First-principles data

[B2GP-PLYP-D3(BJ)//ωB97X-D3(BJ)] EI fragmentation RhS + e⁻ → S⁺ + Rh + 2e⁻ in the gas phase (remark: not checked against measurements; a ground state's spin is unsure; an atom's spin-orbit lowering may be too small): 0 K thermochemical threshold energy = 13.99 eV
[PBE0-D3(BJ)//ωB97X-D3(BJ)] dissociative electron attachment to gas-phase CoH(CO)2 producing CoH(CO)⁻ and CO (remark: not checked against measurements; the double hybrid and the other functionals disagree): 0 K thermochemical threshold energy = -0.07 eV
[ωB97M-V//ωB97X-D3(BJ)] gas-phase ion-pair formation e⁻ + CH2tBu → Me2C=CH2⁺ + CH3⁻ + e⁻, parent molecule: neopentyl radical (remark: not checked against measurements): 0 K thermochemical threshold energy = 9.70 eV
[B2GP-PLYP-D3(BJ)//ωB97X-D3(BJ)] the gas-phase dissociative electron attachment e⁻ + MoBr2(CO)4 → MoBr(CO)4⁻ + Br (remark: not checked against measurements): 0 K thermochemical threshold energy = -1.28 eV
[PBE0-D3(BJ)//ωB97X-D3(BJ)] the gas-phase dissociative ionization e⁻ + FeI3 → FeI2 + I⁺ + 2 e⁻ (remark: not checked against measurements; includes a large, rough spin-orbit shift): 0 K thermochemical threshold energy = 11.72 eV
[PBE0-D3(BJ)//ωB97X-D3(BJ)] the gas-phase dissociative electron attachment e⁻ + RhClBr2 → RhClBr + Br⁻ (remark: not checked against measurements; a ground state's spin is unsure): 0 K thermochemical threshold energy = -1.60 eV
[B2GP-PLYP-D3(BJ)//ωB97X-D3(BJ)] gas-phase dipolar dissociation e⁻ + CrO2(NH2)2 → CrO2(NH2)⁻ + NH2⁺ + e⁻ (remark: not checked against measurements; the double hybrid and the other functionals disagree; a structure keeps a stray imaginary mode): 0 K thermochemical threshold energy = 13.12 eV
[PBE0-D3(BJ)//ωB97X-D3(BJ)] F⁻ production by DEA to gas-phase ZrF4(OH2) with ZrF3(OH2) as the neutral fragment (remark: not checked against measurements): 0 K thermochemical threshold energy = 3.36 eV